First-principles data

amorphous ternary oxide containing indium and zinc in a mole ratio of 1 to 1, O atom (bonded to 3 In at 2.01 to 2.12 Å), sample 4, generated by quenching, no defect introduced by r²SCAN (remark: such values missed their lab check; a learned potential made the glass) => C_Q(¹⁷O) 4.69 MHz, EFG asymmetry parameter η 0.38
copper [Fm-3m], S adatom on the (100) surface, S adsorbed at the step and coordinated to 2 Cu in the edge row and 2 Cu in the terrace, on unreconstructed stepped (9 -1 1) with 11.4 Å terraces and steps parallel to [011], one S every 7.6 Å along the step by RPBE on rescaled PBEsol geometries (remark: not checked against measurements) => ΔE vs. lowest-energy terrace site -0.02 eV
GeCl2I2 → GeCl2I + I (gas phase) by CCSD(T)//ωB97X-D3(BJ) (remark: not checked against measurements) => bond dissociation energy at 0 K 2.43 eV
Pca2_1 HfO2 (001) slab in vacuum (6 cation layers), polarized along c, with F⁻ adsorbates on the positive surface and fluorine substituted for oxygen on the negative, each at a coverage of 1 per 26 Å² by one-shot HSE06 on r2SCAN+rVV10 orbitals and geometries (remark: not checked against measurements; the k-mesh can miss a band edge) => electron affinity χ of the positively poled surface, referenced to the bulk conduction band minimum 1.27 eV, E_vac − E_CBM(bulk) at the negative polar face 2.24 eV
interstitial H2O (molecular or as 2 OH) in a-In-Ga-Zn-O with In:Ga:Zn = 3:2:1, at a site beside a void where it rests at charge 0 as two hydroxyls, with O bonded to Ga at 1.88 Å, In at 2.24 Å, and O bonded to Ga at 1.98 Å, In at 2.19 Å, In at 2.37 Å by HISS (remark: a learned potential made the glass; not checked against measurements, and a related check on crystals missed; one site in one model) => total energy of the two-hydroxyl configuration minus that of the molecular configuration -1.00 eV
amorphous InGaZnO4 (cooled at 3 K/ps), Ga atom (bonded to 4 O; 2.46 Å from the defect) at interstitial H (charge +1; as a hydroxyl; nearest metals Ga at 2.5 Å, Ga at 2.6 Å, In at 2.6 Å, In at 2.7 Å and In at 2.7 Å) by r²SCAN (remark: such values missed their lab check; a learned potential made the glass) => ⁷¹Ga C_Q 14.9 MHz, EFG asymmetry parameter η 0.77
ceria (cerium(IV) oxide) [Fm-3m], Sc_Ce defect by HSE06 (remark: a further charge may be stable; not checked against measurements) => maximum stable charge state, q_max 2 e, minimum stable charge state -1 e
amorphous WO3 with 4.1 OH per nm² (a model of tungsten's native oxide), MoO2Cl2 adsorbed on a full inhibitor layer of bis(dimethylamino)dimethylsilane (bound by SiMe2(NMe2)2 + 2 H* → SiC4H13N* + C2H7N; 2.0 per nm²), 1.46 nm² cell by transition-state theory on r2SCAN+rVV10 (remark: not checked against measurements; one patch of a glass that a learned potential made; other bonds change too; with estimated vibrations) => Arrhenius desorption activation energy of the intact molecule at 400 °C 0.84 eV, log10 of the prefactor of molecular desorption in s⁻¹ at 400 °C 17.7, lg(k_des/s⁻¹), molecular desorption, T = 250 °C 9.6, lg(k_des/s⁻¹), molecular desorption, T = 400 °C 11.4, lg(k_des/s⁻¹), molecular desorption, T = 550 °C 12.6
4H-carborundum, V_Si–H_i center, 4H polytype, charge -1, spin 1, on the hexagonal site of Si, about C3v symmetry, nucleus: C with 4 Si at 1.88 to 1.90 Å, 2.97 Å from the atom with the most spin, mean of 3 alike by DD-PBE0 on HSE06 geometries => isotropic HFCC for ¹³C 4.51 MHz, axial component b of the carbon-13 hyperfine tensor (A∥ = a + 2b) 1.34 MHz, spin density integrated over the atom's Voronoi cell 0.023 electrons
wurtzite Al0.67Sc0.33N with B on 4.17% of the cation sites, stress-free, one quasi-random Al30Sc16B2N48 cell, single domain by r²SCAN (remark: the same calculation in r2SCAN+rVV10 missed its lab check) => piezo coefficient d33 24.2 pm/V, piezo coefficient d31 -8.7 pm/V, piezo coefficient d15 -2.1 pm/V, d33,f piezo coefficient of a clamped thin film (c-axis direction) 13.32 pm/V
bcc elemental iron, In_Fe defect by RPBE (remark: this method missed its lab check) => isotropic elastic dipole (positive for lattice expansion) 13.3 eV
H(ads) on bare Ru(10-10), atomic adsorption, surface coverage 1.09 /nm² by vdW-DF2 => d_min(H_ads-Ru_surf) 1.84 Å